MgHfTiAg (Cmm2) was studied in HSE, where its average DOS within approximately ±0.4 eV of the Fermi level equals 0.394 states/eV per atom.
Within HSE, a neutral Cu vacancy in CaRhCu4 (F-43m) (24-atom simulation cell) is found to have an average DOS within approximately ±0.4 eV of the Fermi level of 0.301 states/eV per atom.
MgAgZn2Se4 (I-42m) was studied in HSE, where its average DOS within approximately ±0.4 eV of the Fermi level equals 0.439 states/eV per atom.
LaTiAlGe2 (I-4m2) was studied in r2SCAN+SOC, where its average DOS within approximately ±0.4 eV of the Fermi level equals 0.715 states/eV per atom.
Mg4La2PtCu (Amm2) was studied in M11-L, where its average DOS within approximately ±0.4 eV of the Fermi level equals 0.536 states/eV per atom.
A neutral Zn-on-Au antisite in RhAu2Zn3 (P4/mmm) (24-atom simulation cell) was studied in TASK, where its average DOS within approximately ±0.4 eV of the Fermi level equals 0.245 states/eV per atom.
A neutral Ni vacancy (8-fold site) in BaNi4Ga6 (P-6m2) (33-atom simulation cell) was studied in HSE, where its average DOS within approximately ±0.4 eV of the Fermi level equals 0.334 states/eV per atom.
A neutral Fe vacancy (next to 3 Fe and 9 Ni) in Fe4PdNi7 (P-1) (24-atom simulation cell) was studied in r2SCAN+rVV10, where its average DOS within approximately ±0.4 eV of the Fermi level equals 0.799 states/eV per atom, its spin polarisation of the electronic states near the Fermi level equals -63.94 %, its total magnetic moment per cell equals 31.9 Bohr magnetons and its maximum site-projected spin moment equals 3.193 Bohr magnetons.
Within GGA-PBEsol, Ge-site Au (site 1 of 3) in IrGe4 (P3121) (on 1 of 24 sublattice sites) is found to have an average DOS within approximately ±0.4 eV of the Fermi level of 0.288 states/eV per atom.
Within mBEEF, As substituting for Se (site 1 of 3) in TaSn3S4Se4 (Pm) (1 in 8) is found to have an average DOS within approximately ±0.4 eV of the Fermi level of 0.151 states/eV per atom.
Within OFR2, Ge-site vanadium in Hf3Ge2 (P4/mbm) (on 1 of 12 sublattice sites) is found to have an average DOS within approximately ±0.4 eV of the Fermi level of 0.660 states/eV per atom.
A neutral Al self-interstitial in YbAl2Ge2 (P-3m1) (30-atom simulation cell) was studied in r²SCAN (remark: doubtful), where its average DOS within approximately ±0.4 eV of the Fermi level equals 1.500 states/eV per atom.